{"formula": "AgAl5Te8", "sg": "P-42m, No. 111", "xc": "r2SCAN+rVV10", "vibrational free energy (50 K) [meV/atom]": 29, "vibrational free energy (100 K) [meV/atom]": 23, "vibrational free energy (200 K) [meV/atom]": -1, "vibrational free energy (298 K) [meV/atom]": -36, "vibrational free energy (600 K) [meV/atom]": -184, "vibrational free energy (1000 K) [meV/atom]": -441}
{"formula": "SrZrSe3", "sg": "Pnma, No. 62", "xc": "r2SCAN+rVV10", "vibrational free energy (50 K) [meV/atom]": 24, "vibrational free energy (100 K) [meV/atom]": 19, "vibrational free energy (200 K) [meV/atom]": -5, "vibrational free energy (298 K) [meV/atom]": -39, "vibrational free energy (600 K) [meV/atom]": -190, "vibrational free energy (1000 K) [meV/atom]": -450}
{"formula": "CaFe2O4-type BaHo2O4", "xc": "r2SCAN", "vibrational free energy (50 K) [meV/atom]": 49, "vibrational free energy (100 K) [meV/atom]": 47, "vibrational free energy (200 K) [meV/atom]": 34, "vibrational free energy (298 K) [meV/atom]": 12, "vibrational free energy (600 K) [meV/atom]": -94, "vibrational free energy (1000 K) [meV/atom]": -293}
{"formula": "KSrBe2(BO3)2F", "sg": "P63/m", "xc": "r2SCAN", "vibrational free energy (50 K) [meV/atom]": 97, "vibrational free energy (100 K) [meV/atom]": 96, "vibrational free energy (200 K) [meV/atom]": 88, "vibrational free energy (298 K) [meV/atom]": 74, "vibrational free energy (600 K) [meV/atom]": 0.0, "vibrational free energy (1000 K) [meV/atom]": -147}
{"formula": "BaPd(SeO3)2", "sg": "C2/c, No. 15", "xc": "r2SCAN", "vibrational free energy (50 K) [meV/atom]": 61, "vibrational free energy (100 K) [meV/atom]": 58, "vibrational free energy (200 K) [meV/atom]": 43, "vibrational free energy (298 K) [meV/atom]": 20, "vibrational free energy (600 K) [meV/atom]": -86, "vibrational free energy (1000 K) [meV/atom]": -281}
{"formula": "FeGaIrO6", "sg": "P-31c", "xc": "r2SCAN+U", "vibrational free energy (50 K) [meV/atom]": 71, "vibrational free energy (100 K) [meV/atom]": 70, "vibrational free energy (200 K) [meV/atom]": 62, "vibrational free energy (298 K) [meV/atom]": 48, "vibrational free energy (600 K) [meV/atom]": -31, "vibrational free energy (1000 K) [meV/atom]": -191}
{"formula": "LiBC", "sg": "P63/mmc", "xc": "r2SCAN", "vibrational free energy (50 K) [meV/atom]": 118, "vibrational free energy (100 K) [meV/atom]": 118, "vibrational free energy (200 K) [meV/atom]": 116, "vibrational free energy (298 K) [meV/atom]": 110, "vibrational free energy (600 K) [meV/atom]": 64, "vibrational free energy (1000 K) [meV/atom]": -44}
{"formula": "YAg3P2S8", "sg": "C2/c, No. 15", "xc": "r2SCAN", "vibrational free energy (50 K) [meV/atom]": 40, "vibrational free energy (100 K) [meV/atom]": 36, "vibrational free energy (200 K) [meV/atom]": 16, "vibrational free energy (298 K) [meV/atom]": -13, "vibrational free energy (600 K) [meV/atom]": -142, "vibrational free energy (1000 K) [meV/atom]": -372}
{"formula": "OsGa3", "sg": "P42/mnm, No. 136", "xc": "r2SCAN", "vibrational free energy (50 K) [meV/atom]": 30, "vibrational free energy (100 K) [meV/atom]": 26, "vibrational free energy (200 K) [meV/atom]": 7, "vibrational free energy (298 K) [meV/atom]": -23, "vibrational free energy (600 K) [meV/atom]": -159, "vibrational free energy (1000 K) [meV/atom]": -399}
{"formula": "Mg2NiWO6", "sg": "R3, No. 146", "xc": "r2SCAN+U", "vibrational free energy (50 K) [meV/atom]": 71, "vibrational free energy (100 K) [meV/atom]": 70, "vibrational free energy (200 K) [meV/atom]": 64, "vibrational free energy (298 K) [meV/atom]": 50, "vibrational free energy (600 K) [meV/atom]": -28, "vibrational free energy (1000 K) [meV/atom]": -186}
{"formula": "BaZn2As2", "sg": "P-3m1, No. 164", "xc": "r2SCAN", "vibrational free energy (50 K) [meV/atom]": 23, "vibrational free energy (100 K) [meV/atom]": 18, "vibrational free energy (200 K) [meV/atom]": -6, "vibrational free energy (298 K) [meV/atom]": -42, "vibrational free energy (600 K) [meV/atom]": -195, "vibrational free energy (1000 K) [meV/atom]": -457}
{"formula": "Sr2ZnBiP", "sg": "P21/m", "xc": "r2SCAN+rVV10", "vibrational free energy (50 K) [meV/atom]": 23, "vibrational free energy (100 K) [meV/atom]": 17, "vibrational free energy (200 K) [meV/atom]": -10, "vibrational free energy (298 K) [meV/atom]": -48, "vibrational free energy (600 K) [meV/atom]": -207, "vibrational free energy (1000 K) [meV/atom]": -478}
{"formula": "KBaB5O9", "sg": "P21/c", "xc": "r2SCAN", "vibrational free energy (50 K) [meV/atom]": 113, "vibrational free energy (100 K) [meV/atom]": 111, "vibrational free energy (200 K) [meV/atom]": 104, "vibrational free energy (298 K) [meV/atom]": 91, "vibrational free energy (600 K) [meV/atom]": 25, "vibrational free energy (1000 K) [meV/atom]": -110}
{"formula": "KGdS2", "sg": "R-3m, No. 166", "xc": "r2SCAN+rVV10", "vibrational free energy (50 K) [meV/atom]": 31, "vibrational free energy (100 K) [meV/atom]": 27, "vibrational free energy (200 K) [meV/atom]": 9, "vibrational free energy (298 K) [meV/atom]": -21, "vibrational free energy (600 K) [meV/atom]": -154, "vibrational free energy (1000 K) [meV/atom]": -390}
{"formula": "Mg3Mn2O8", "sg": "Cmce", "xc": "r2SCAN+U", "vibrational free energy (50 K) [meV/atom]": 75, "vibrational free energy (100 K) [meV/atom]": 75, "vibrational free energy (200 K) [meV/atom]": 68, "vibrational free energy (298 K) [meV/atom]": 55, "vibrational free energy (600 K) [meV/atom]": -20, "vibrational free energy (1000 K) [meV/atom]": -173}
{"formula": "Cs2Ba2(CO3)3", "sg": "I213, No. 199", "xc": "r2SCAN", "vibrational free energy (50 K) [meV/atom]": 85, "vibrational free energy (100 K) [meV/atom]": 81, "vibrational free energy (200 K) [meV/atom]": 65, "vibrational free energy (298 K) [meV/atom]": 40, "vibrational free energy (600 K) [meV/atom]": -66, "vibrational free energy (1000 K) [meV/atom]": -259}